{"compound": "VZr₂HfO₈", "space_group": "Pmm2", "method": "r²SCAN", "maximum local spin moment [Bohr magnetons]": 0.931}